{"compound": "Br10CsP2Rb3", "space_group": "Pmm2", "system": "under 1 GPa", "method": "optB88-vdW", "hole mass (harmonic mean over directions) [m_e]": 1.672}